DFT results

ordered Cd0.75Zn0.25Te0.5Se0.5 (Amm2) (-2.4% uniaxial strain parallel to [001]) was studied in Stillinger-Weber (force field), where its ΔE vs. the undeformed cell equals 2.802 meV atom⁻¹ and its uniaxial stress σ (positive in tension) equals -1.254 GPa.

Within DFT (PBE), CaZrSi2 (Amm2) (+2% biaxial strain parallel to (001)) (remark: doubtful: it includes the strain energy of another functional's geometry) is found to have a ΔE vs. the undeformed cell of -0.281 meV atom⁻¹.

ordered SnSe1.25S0.75 (Cm) (+2% biaxial (010) strain at constant perpendicular cell length) was studied in PET-MAD-S 1.6 (machine-learned potential), where its ΔE vs. the undeformed cell equals 5.857 meV atom⁻¹ and its direction-averaged in-plane stress σ_ip (positive for tension) equals 1.770 GPa.

Mo2RuCuAl8 (Pmm2) (-1% biaxial strain parallel to (001)) was studied in PET-OMAD-S (machine-learned potential), where its ΔE vs. the undeformed cell equals 3.295 meV atom⁻¹ and its direction-averaged in-plane stress σ_ip (positive for tension) equals -3.080 GPa.

Within PET-OMat-S (machine-learned potential), a 2D sheet of InScSTe2 (biaxial strain ε_∥ = +2%) is found to have a ΔE vs. the undeformed cell of 5.882 meV atom⁻¹ and an average in-plane stress σ_2D (+ tensile, − compressive) of 1.609 N/m.

ZnSe (P4/nmm) (+3% biaxial strain in the (001) plane, other dimensions held) was studied in PET-MAD-S 1.6+D3(BJ) (machine-learned potential), where its ΔE vs. the undeformed cell equals 10.64 meV atom⁻¹ and its direction-averaged in-plane stress σ_ip (positive for tension) equals 2.389 GPa.

Within WC, ordered GaP0.2As0.8 (I-4) (-1.5% biaxial strain parallel to (001)) is found to have a ΔE vs. the undeformed cell of 3.853 meV atom⁻¹ and a direction-averaged in-plane stress σ_ip (positive for tension) of -1.855 GPa.

Within GFN1-xTB (tight binding), GaP (-1% biaxial strain parallel to (001)) is found to have a ΔE vs. the undeformed cell of 1.524 meV atom⁻¹ and a direction-averaged in-plane stress σ_ip (positive for tension) of -1.104 GPa.

ordered W0.75Mo0.25O3 (P4/mmm) (-1% biaxial strain parallel to (110)) was studied in DFT-LDA, where its ΔE vs. the undeformed cell equals 4.229 meV atom⁻¹ and its direction-averaged in-plane stress σ_ip (positive for tension) equals -4.757 GPa.

Within PET-OMat-S (machine-learned potential), ordered Hf0.8Zr0.2C (R-3m) (-2% biaxial strain parallel to (0001)) is found to have a ΔE vs. the undeformed cell of 15.83 meV atom⁻¹ and a direction-averaged in-plane stress σ_ip (positive for tension) of -10.46 GPa.

Within SevenNet-0 (machine-learned potential), TiWC (P3m1) (-2% biaxial strain parallel to (10-10)) is found to have a ΔE vs. the undeformed cell of 13.33 meV atom⁻¹ and a direction-averaged in-plane stress σ_ip (positive for tension) of -8.314 GPa.

ordered Hf0.25Zr0.75O2 (Pmm2) (+1.6% biaxial strain parallel to (100)) was studied in PET-MAD-S 1.6+D3(BJ) (machine-learned potential), where its ΔE vs. the undeformed cell equals 5.281 meV atom⁻¹ and its direction-averaged in-plane stress σ_ip (positive for tension) equals 4.544 GPa.

2H-SiC (+2.25% [0001]/[1-100] shear strain) was studied in PET-OMAD-S (machine-learned potential), where its ΔE vs. the undeformed cell equals 2.608 meV atom⁻¹ and its shearing stress equals 3.518 GPa.

Within r2SCAN meta-GGA, NbWMoSi6 (Fmm2) (+2.4% biaxial strain parallel to (001)) (remark: doubtful) is found to have a ΔE vs. the undeformed cell of 24.97 meV atom⁻¹.

Within DFT (PBEsol), GeSiN2O (Cm) (-3.6% biaxial strain parallel to (001)) is found to have a ΔE vs. the undeformed cell of 29.58 meV atom⁻¹ and a direction-averaged in-plane stress σ_ip (positive for tension) of -10.53 GPa.

Within revPBE+D3(BJ), K2NaAlF6 (Fm-3m) (+1% biaxial strain parallel to (110)) is found to have a ΔE vs. the undeformed cell of 0.833 meV atom⁻¹ and a direction-averaged in-plane stress σ_ip (positive for tension) of 0.894 GPa.